Simulation summary

When a 180° domain wall on the (010) plane of Pca2_1 HfO2 (-3% biaxial strain ⊥ polar axis, tetragonal motif kept, polar layers shifted half a cell) is calculated with r2SCAN+rVV10 (remark: not checked against measurements), the domain wall formation energy (DWE) is 480.9 mJ/m², the areal energy barrier for the whole domain wall to move by one step, oxygen not leaving its cation tetrahedron is 115.9 mJ/m², the field that eliminates the Peierls barrier for rigid wall motion at 0 K, with oxygen retained in its cation tetrahedron is 5.3 MV/cm, the polarization step across the wall, oxygen staying in its cation tetrahedron is 126.9 μC/cm² and the expansion across the domain wall is 10 pm.

We ran GGA-PBEsol on a 180° domain wall on the (100) plane of Pca2_1 Hf0.5Zr0.5O2 (with the tetragonal pattern kept and the polar layers shifted by half a cell, cations ordered in planes that alternate along c, at -2% biaxial strain across the polar axis) (remark: not checked against measurements) and found that its domain wall formation energy (DWE) is 485.3 mJ/m², its areal energy barrier for the whole domain wall to move by one step, oxygen not leaving its cation tetrahedron is 4.1 mJ/m² and its polarization step across the wall, oxygen staying in its cation tetrahedron is 121.3 μC/cm².

When the (101)-oriented head-to-tail 90° domain wall in the Pca21 phase of ZrO2 (a twin that exchanges a and c, by the operation (c,-b,a)) is calculated with r2SCAN+rVV10 (remark: not checked against measurements), the domain wall formation energy (DWE) is 582.2 mJ/m², the areal energy barrier for the whole domain wall to move by one step, oxygen not leaving its cation tetrahedron is 41.6 mJ/m², the field that eliminates the Peierls barrier for rigid wall motion at 0 K, with oxygen retained in its cation tetrahedron is 5.2 MV/cm, the polarization step across the wall, oxygen staying in its cation tetrahedron is 74.6 μC/cm² and the expansion across the domain wall is 3 pm.

We ran r2SCAN+rVV10 on t-PbTi0.500Zr0.500O3, 180° domain wall, (100) wall plane (single random configuration of 180 sites) (remark: not checked against measurements; the walls aren't all flat) and found that its domain wall formation energy (DWE) is 126 mJ/m² and its average barrier to domain-wall displacement by one step with the wall constrained to stay planar is 30 mJ/m².

When a 180° ferroelectric domain wall lying in the (10-10) plane of wurtzite CdSe ((10-10) inversion domain boundary, IDB* structure, εxx = εyy = +3% with z ∥ c) is calculated with r2SCAN+rVV10 (remark: not checked against measurements), the domain wall formation energy (DWE) is 80 mJ/m², the Peierls energy barrier for one-step translation of the whole domain wall is 128.1 mJ/m² and the ΔP across the domain wall is 88.8 μC/cm².

When a 180° ferroelectric domain wall lying in the (31-40) plane of wurtzite ZnO (IDB* inversion domain boundary, kinks every 3½ unit cells, wall step by motion of these kinks, biaxial strain of +2% normal to the c axis) is calculated with LDA on r2SCAN+rVV10 geometries (remark: not checked against measurements), the domain wall formation energy (DWE) is 180.1 mJ/m² and the Peierls energy barrier for one-step translation of the whole domain wall is 52.2 mJ/m².

We ran LDA on r2SCAN+rVV10 geometries on a 180° ferroelectric domain wall lying in the (10-10) plane of wurtzite ZnSe (zigzag IDB* between domains of opposite polarity) (remark: not checked against measurements) and found that its domain wall formation energy (DWE) is 153.9 mJ/m² and its Peierls energy barrier for one-step translation of the whole domain wall is 260.5 mJ/m².

We ran r2SCAN meta-GGA on a 180° ferroelectric domain wall lying in the (21-30) plane of wurtzite MgTe (IDB* inversion domain boundary, kinks every 2½ unit cells, wall step by motion of these kinks) (remark: not checked against measurements) and found that its domain wall formation energy (DWE) is 75.4 mJ/m², its Peierls energy barrier for one-step translation of the whole domain wall is 55.8 mJ/m² and its ΔP across the domain wall is 86.9 μC/cm².